{"formula": "Ti4CuGaN2", "sg": "No. 187", "xc": "BEEF-vdW", "density of states within about 0.2 eV of the Fermi level [states/eV per atom]": 0.617}
{"formula": "Hf3Nb2C3N2", "case": "(110)-cut slab, ~9 Å thick, indexed on the ordered crystal's axes, outermost C replaced by Si", "xc": "DFT-HSE06", "density of states within about 0.2 eV of the Fermi level [states/eV per atom]": 0.329}
{"formula": "Sc3RuAg2", "sg": "No. 123", "case": "(110) surface, thickness t = 4.6 Å", "xc": "AM05", "remark": "doubtful", "density of states within about 0.2 eV of the Fermi level [states/eV per atom]": 0.751}
{"formula": "La3GeN", "case": "(100)-cut slab, ~10 Å thick, indexed on the ordered crystal's axes, outermost La replaced by Gd", "xc": "DFT-HSE06", "density of states within about 0.2 eV of the Fermi level [states/eV per atom]": 0.534, "spin polarisation near the Fermi level [%]": 27.54, "largest spin moment on one atom [μB]": 6.892}
{"formula": "Mn (manganese)", "sg": "No. 166", "xc": "DFT-HSE06", "density of states within about 0.2 eV of the Fermi level [states/eV per atom]": 0.806, "mean Fermi velocity [10⁵ m/s]": 4.005}
{"formula": "NbSn2PtS8", "sg": "No. 10", "case": "free-standing 2D crystal, number of layers: 2", "xc": "vdW-DF2", "remark": "doubtful", "density of states within about 0.2 eV of the Fermi level [states/eV per atom]": 0.351}
{"formula": "Pd8AuIn2", "sg": "No. 12", "case": "(110) surface, thickness t = 7.7 Å", "xc": "DFT-PBEsol", "density of states within about 0.2 eV of the Fermi level [states/eV per atom]": 0.668}
{"formula": "ZrPd2Ag", "sg": "No. 123", "case": "(110) surface, thickness t = 9.7 Å", "xc": "v2-sregTM", "density of states within about 0.2 eV of the Fermi level [states/eV per atom]": 0.442}
{"formula": "Sr2Ag2In", "case": "(101)-cut slab, ~9 Å thick, indexed on the ordered crystal's axes, outermost Sr replaced by Na", "xc": "HISS", "remark": "doubtful", "density of states within about 0.2 eV of the Fermi level [states/eV per atom]": 0.538}
{"formula": "Sr2Pd2Bi3", "case": "(100)-cut slab, ~11 Å thick, indexed on the ordered crystal's axes, outermost Bi replaced by P", "xc": "DFT-PBEsol", "remark": "doubtful", "density of states within about 0.2 eV of the Fermi level [states/eV per atom]": 0.329}
{"formula": "MgAg4Al2", "sg": "R-3m", "case": "(0001) surface, 6.9 Å film", "xc": "DFT-r2SCAN", "density of states within about 0.2 eV of the Fermi level [states/eV per atom]": 0.273}
{"formula": "La3Zn2Al", "sg": "No. 123", "case": "(110) surface, thickness t = 13.0 Å", "xc": "r²SCAN+SOC", "density of states within about 0.2 eV of the Fermi level [states/eV per atom]": 0.796}